Calculated properties

Within SevenNet-l3i5 (machine-learned potential), tetragonal Ag2ZnHfTe4 [I-4, No. 82] is found to have a Hill-averaged shear modulus G_H of 9.43 GPa, an E_VRH of 26.13 GPa, an elastic stiffness constant C11 of 45.34 GPa, an elastic stiffness constant C12 of 33.62 GPa, an elastic stiffness constant C13 of 34.45 GPa and an elastic stiffness constant C33 of 47.02 GPa.
tetragonal MgLi2SiTe4 [I-42m, No. 121] was studied in PBEsol, where its Hill-averaged shear modulus G_H equals 10.03 GPa, its E_VRH equals 26.96 GPa, its elastic stiffness constant C11 equals 41.54 GPa, its elastic stiffness constant C12 equals 28.52 GPa and its elastic stiffness constant C13 equals 22.58 GPa.
tetragonal Ti4IrPd [P4/mmm, No. 123] was studied in PET-OMat-S (machine-learned potential), where its Hill-averaged shear modulus G_H equals 68.29 GPa, its E_VRH equals 178.1 GPa, its elastic stiffness constant C11 equals 225.1 GPa, its elastic stiffness constant C12 equals 130.4 GPa, its elastic stiffness constant C13 equals 118.2 GPa and its elastic stiffness constant C33 equals 189.1 GPa.
Within MACE-MPA-0 (machine-learned potential), trigonal Sc6Sn2O [P-3m1, No. 164] is found to have a Hill-averaged shear modulus G_H of 44.63 GPa, an E_VRH of 112.3 GPa, an elastic stiffness constant C11 of 138.9 GPa, an elastic stiffness constant C12 of 56.93 GPa, an elastic stiffness constant C13 of 39.22 GPa and an elastic stiffness constant C33 of 149.5 GPa.
When GaSb (F-43m) is measured, the shear modulus is 34 GPa (polycrystal, 298 K), the microindentation hardness is 469 kgf/mm² and the longitudinal speed of sound is 4.3 km/s. When GaSb (zincblende, F-43m) is measured, the Young's modulus is 88 GPa (isotropic polycrystal average) and the Poisson's ratio is 0.31. Within PET-OMAD-S (machine-learned potential), wurtzite GaSb [P63mc] is found to have a Hill-averaged shear modulus G_H of 26.40 GPa, an E_VRH of 66.86 GPa, an E − E_ZB of 3.90 meV atom⁻¹, a Hill-averaged Poisson ratio of 0.266, an empirically predicted hardness H_V of 3.986 GPa and a longitudinal wave velocity of the polycrystalline aggregate of 3.854 km s⁻¹.
tetragonal CdAg2VS4 [I-4, No. 82] was studied in PET-OMat-S (machine-learned potential), where its Hill-averaged shear modulus G_H equals 14.94 GPa, its E_VRH equals 41.16 GPa, its elastic stiffness constant C11 equals 70.74 GPa, its elastic stiffness constant C12 equals 49.04 GPa, its elastic stiffness constant C13 equals 49.97 GPa and its elastic stiffness constant C33 equals 65.96 GPa.
Within PET-MAD-S 1.6 (machine-learned potential), rhombohedral RbAuF6 [R-3m, No. 166] is found to have a Hill-averaged shear modulus G_H of 9.74 GPa, an E_VRH of 24.83 GPa, an elastic stiffness constant C11 of 34.60 GPa, an elastic stiffness constant C12 of 13.67 GPa, an elastic stiffness constant C13 of 6.56 GPa and an elastic stiffness constant C33 of 42.38 GPa.
tetragonal Mg3Cu4Al [P4/mmm, No. 123] was studied in PET-OMat-S (machine-learned potential), where its Hill-averaged shear modulus G_H equals 38.98 GPa, its E_VRH equals 100.2 GPa, its elastic stiffness constant C11 equals 102.1 GPa, its elastic stiffness constant C12 equals 65.33 GPa, its elastic stiffness constant C13 equals 66.38 GPa and its elastic stiffness constant C33 equals 97.59 GPa.
CuAg [P-3m1] was studied in PET-OMat-S (machine-learned potential), where its Hill-averaged shear modulus G_H equals 30.11 GPa, its E_VRH equals 82.61 GPa, its elastic stiffness constant C11 equals 151.0 GPa, its elastic stiffness constant C12 equals 99.01 GPa, its elastic stiffness constant C13 equals 74.84 GPa and its elastic stiffness constant C33 equals 168.6 GPa.
Within PET-OMat-S (machine-learned potential), orthorhombic BAl3P3Sb [Amm2, No. 38] is found to have a Hill-averaged shear modulus G_H of 49.12 GPa, an E_VRH of 122.8 GPa, a Hill-averaged Poisson ratio of 0.250, an empirically predicted hardness H_V of 7.418 GPa, a longitudinal wave velocity of the polycrystalline aggregate of 6.863 km s⁻¹ and a polycrystalline shear wave velocity of 3.964 km s⁻¹.
LiInSb [P-3m1] was studied in PBEsol, where its Hill-averaged shear modulus G_H equals 19.66 GPa, its E_VRH equals 49.76 GPa, its elastic stiffness constant C11 equals 64.34 GPa, its elastic stiffness constant C12 equals 19.32 GPa, its elastic stiffness constant C13 equals 22.70 GPa and its elastic stiffness constant C33 equals 60.19 GPa.
Zn2InNO2 [Cmc21] was studied in PBEsol, where its Hill-averaged shear modulus G_H equals 42.64 GPa, its E_VRH equals 115.8 GPa, its Hill-averaged Poisson ratio equals 0.358, its longitudinal wave velocity of the polycrystalline aggregate equals 5.571 km s⁻¹ and its polycrystalline shear wave velocity equals 2.619 km s⁻¹.
tetragonal V2Te [I4/mmm, No. 139] was studied in PET-OMat-S (machine-learned potential), where its Hill-averaged shear modulus G_H equals 41.54 GPa, its E_VRH equals 111.4 GPa, its elastic stiffness constant C11 equals 199.1 GPa, its elastic stiffness constant C12 equals 62.14 GPa, its elastic stiffness constant C13 equals 84.18 GPa and its elastic stiffness constant C33 equals 189.8 GPa.
Within PET-MAD-S 1.6 (machine-learned potential), tetragonal AlSc2Zr [P4/mmm, No. 123] is found to have a Hill-averaged shear modulus G_H of 47.83 GPa, an E_VRH of 117.2 GPa, an elastic stiffness constant C11 of 118.5 GPa, an elastic stiffness constant C12 of 44.29 GPa, an elastic stiffness constant C13 of 51.34 GPa and an elastic stiffness constant C33 of 108.4 GPa.
tetragonal GaAl4N5 [I-4, No. 82] was studied in PET-MAD-S 1.6 (machine-learned potential), where its Hill-averaged shear modulus G_H equals 127.9 GPa, its E_VRH equals 314.5 GPa, its elastic stiffness constant C11 equals 331.4 GPa, its elastic stiffness constant C12 equals 105.0 GPa, its elastic stiffness constant C13 equals 145.1 GPa and its elastic stiffness constant C33 equals 292.8 GPa.
tetragonal RePt8 [I4/mmm, No. 139] was studied in PET-OMat-S (machine-learned potential), where its Hill-averaged shear modulus G_H equals 76.53 GPa, its E_VRH equals 208.3 GPa, its elastic stiffness constant C11 equals 348.3 GPa, its elastic stiffness constant C12 equals 181.7 GPa, its elastic stiffness constant C13 equals 214.1 GPa and its elastic stiffness constant C33 equals 326.6 GPa.